Simulation summary

At the r2SCAN meta-GGA level, AgScS2 (R-3m, no. 166) shows a calculated band gap Eg of 1.71 eV.

According to r2SCAN meta-GGA, Co2MnIn (P4/mmm) has a calculated band gap Eg of 0.00 eV.

According to HSE06 hybrid DFT, Na6MnO4 (P63mc, no. 186) has a calculated band gap Eg of 1.91 eV.

At the HSE06 hybrid DFT level, Ce2PuN3 (Immm, no. 71) shows a calculated band gap Eg of 0.00 eV.

According to HSE06 hybrid DFT, C12H13N3O5 (P-1) has a calculated band gap Eg of 4.10 eV.

According to r2SCAN+U, CaPuO4 (R-3m) has a calculated band gap Eg of 0.82 eV.

According to HSE06 hybrid DFT, Rb2TcBr4Cl2 (I4/mmm, no. 139) has a calculated band gap Eg of 2.69 eV.

At the r2SCAN meta-GGA level, TaNbSi4 (C2/m) shows a calculated band gap Eg of 0.00 eV.

At the r2SCAN meta-GGA level, ScMnCoSi2 (I-4m2, no. 119) shows a calculated band gap Eg of 0.00 eV.

According to r2SCAN meta-GGA, BaAg2AlS4 (I222, no. 23) has a calculated band gap Eg of 0.00 eV.

According to HSE06 hybrid DFT, Li2EuHfF8 (I-4) has a calculated band gap Eg of 3.20 eV.

At the HSE06 hybrid DFT level, Ni2Pt5Ge (Pbam) shows a calculated band gap Eg of 0.00 eV.

According to HSE06 hybrid DFT, Li4CrSnO6 (C2, no. 5) has a calculated band gap Eg of 2.55 eV.

At the r2SCAN meta-GGA level, Y2HfAu6 (C2/m) shows a calculated band gap Eg of 0.00 eV.

At the HSE06 hybrid DFT level, IrSiTe (P21/c, no. 14) shows a calculated band gap Eg of 1.53 eV.

At the HSE06 hybrid DFT level, RhPtAs (F-43m, no. 216) shows a calculated band gap Eg of 0.00 eV.

At the r2SCAN+rVV10 level, Cs2BeBr4 (Pnma, no. 62) shows a calculated band gap Eg of 5.34 eV.

According to HSE06 hybrid DFT, KCo(HCO2)3 (potassium cobalt formate) (P6322, no. 182) has a calculated band gap Eg of 4.91 eV.

According to r2SCAN+U, CsFeInF6 (C2, no. 5) has a calculated band gap Eg of 2.22 eV.

According to HSE06 hybrid DFT, Hg3MnS2F6 (P-3m1, no. 164) has a calculated band gap Eg of 4.27 eV.

According to HSE06 hybrid DFT, BiInO4 (P2/c, no. 13) has a calculated band gap Eg of 1.11 eV.

According to r2SCAN meta-GGA, La2ScNi9 (R-3m, no. 166) has a calculated band gap Eg of 0.00 eV.

At the HSE06 hybrid DFT level, Y2MgTe3 (R-3c, no. 167) shows a calculated band gap Eg of 0.00 eV.

At the HSE06 hybrid DFT level, K2NpTe3 (C2/m) shows a calculated band gap Eg of 1.75 eV.